When N at a vacancy of Cu near Cu on Al's site in intermetallic Cu2Al3 in P-3m1, No. 164 (one Al(2d) atom replaced) is calculated with DFT-PBEsol (remark: not checked against measurements), the formation energy relative to that of interstitial N next to a vacancy of Al, vacancy on the 2d Al site, in a hole beside the vacant site is -1.32 eV.